crystal & space group & functional & wavenumber of the lowest-lying optical phonon at the Brillouin zone centre (negative if imaginary) [cm-1] \\
\hline
Ti2CuAl & P4/mmm & HSE03 & 146.2 \\